| Crystal | Symmetry | System | Method | Remark | Result |
|---|---|---|---|---|---|
| adsorbate-free Ir (111) facet | - | F atom (bonded to Ta, and to Ir of the surface; one of 2 alike) of intact adsorbed TaF5, surface coverage 0.98 nm⁻² | r2SCAN on r2SCAN+rVV10 geometries | - | Bader atomic charge q(F) in the electronic ground state -0.68 e; Bader charge of F with the core hole (hole charge included) -0.03 e; Bader electrons gained by the adsorbate upon core-hole creation (overestimates the charge transfer) 0.46 |
| adsorbate-free Al (111) facet | - | F atom (bonded to 2 Al of the surface; one of 2 alike) of reacted ClF3 (split into Cl (on Al) and 3 × F (on Al)), surface coverage 0.91 nm⁻² | r2SCAN on r2SCAN+rVV10 geometries | other products may be lower | Bader atomic charge q(F) in the electronic ground state -0.96 e; Bader charge of F with the core hole (hole charge included) -0.17 e; Bader electrons gained by the adsorbate upon core-hole creation (overestimates the charge transfer) 0.24; initial-state ΔBE(F 1s) range across like atoms (max − min) 0.34 eV |
| 4H-SiC | P63mc | vacancy of Si next to interstitial F, 4H polytype, charge -3, on the Si site with 4 C at 1.88 to 1.89 Å, atom: F with 1 C at 1.42 Å, part of the defect | r2SCAN | - | ground-state q_Bader(F) -0.67 e |
| α-cristobalite SiO2(101) with 4.9 F per nm² | - | surface F atom (bonded to Si, and to Ta of the adsorbate; 0.5 Å below the adsorbate-free surface's top heavy atom) beside intact adsorbed TaCl5, coverage 0.61 per nm² | r2SCAN on r2SCAN+rVV10 geometries | - | Bader atomic charge q(F) in the electronic ground state -0.86 e; Bader charge of F with the core hole (hole charge included) -0.06 e |
| an extra F atom in amorphous Ru70Ta30 | - | in one cell, at the highest saddle of the easiest endless path, with nearby atoms Ta 2.04, Ta 2.06, Ru 2.24 Å away | r2SCAN | a learned potential made the glass | Bader charge QB of fluorine -0.82 e; approx. partial volume V_F 11.6 Å³; largest shift in a host atom's position (one tantalum atom) 0.54 angstrom |
| TiB₂ | P6/mmm | diffusion of interstitial F, at the highest-energy saddle point for 3D diffusion, F coordinated by 2 B | r2SCAN | - | QTAIM atomic charge q(F) -1.05 e; fluorine atomic volume V from Bader partitioning 7.3 Å³ |
| bare β-Ga2O3(010) | - | F atom (in F4Mo; bonded to Mo, and to Ga of the surface; F-Mo 1.99 Å, F-surface Ga 1.94 Å) of reacted MoF6 (split into F4Mo (on Ga and O) and 2 × F (on Ga)), coverage 0.73 per nm² | r2SCAN on r2SCAN+rVV10 geometries | the surface is metastable, as it has a lower form; other products may be lower | Bader atomic charge q(F) in the electronic ground state -0.68 e |
| fluorinated monoclinic HfO₂(001) surface with 7.6 bridging F atoms per nm² | - | F atom (bonded to Mo, and to Hf of the surface; one of 3 alike) of intact adsorbed MoF6, surface coverage 0.95 nm⁻² | r2SCAN on r2SCAN+rVV10 geometries | one of several forms of this termination; the surface is metastable, as it has a lower form; partly dissociated, with a bond stretched by over 18%; at best metastable, as a reacted form is lower | Bader atomic charge q(F) in the electronic ground state -0.68 e; Bader charge of F with the core hole (hole charge included) 0.00 e; Bader electrons gained by the adsorbate upon core-hole creation (overestimates the charge transfer) 0.20; initial-state ΔBE(F 1s) range across like atoms (max − min) 0.50 eV |
| V₂N | P3̄1m | bound F–vacancy pair, with the vacancy on the V site,, F coordinated by 3 V and 1 N | r2SCAN | - | QTAIM atomic charge q(F) -0.78 e; fluorine atomic volume V from Bader partitioning 9.4 Å³ |
| uncovered, distorted (100) face of TaN in its cubic phase | - | F atom (bonded to Ta of the surface) of reacted CH3F (split into CH3 (on Ta) and F (on Ta)), surface coverage 0.65 nm⁻² | r2SCAN on r2SCAN+rVV10 geometries | the thin slab distorts; the surface is metastable, as it has a lower form; other products may be lower | Bader atomic charge q(F) in the electronic ground state -0.69 e; Bader charge of F with the core hole (hole charge included) 0.00 e; Bader electrons gained by the adsorbate upon core-hole creation (overestimates the charge transfer) 0.35 |